First-principles data

| Formula | System | Functional | Remark | Result |
|---|---|---|---|---|
| isolated system of one neutral chlorine atom and one neutral rhodium atom | lowest electronic state found, classical scattering, repulsive part of the potential, Rh projectile on a stationary Cl target, lab-frame energy | scalar-relativistic r2SCAN | not checked against measurements | elastic stopping cross section at 390 eV 549 eV Å²; elastic stopping cross section at 1171 eV 1050 eV Å²; elastic stopping cross section at 3903 eV 1860 eV Å²; elastic stopping cross section at 11709 eV 2720 eV Å² |
| OH-terminated amorphous HfO2 (6.7 OH nm⁻²) | reaction PH3 → PH2* + H*, 1.19 nm² periodic slab model | r2SCAN+rVV10 | one patch of a glass that a learned potential made; other bonds change too | d_TS(P–O) of the bond formed in the reaction 1.83 Å; d_TS(H–Hf) of the bond formed in the reaction 2.14 Å; d_TS(P–H) of the bond cleaved in the reaction 1.57 Å; lower bound on ν_imag of the transition state 355 cm-1 |